Hf2HgN2 in P4mm by PET-OMAD-S (machine-learned potential) (remark: without LO-TO splitting) => highest-frequency Γ mode without LO–TO splitting 611 1/cm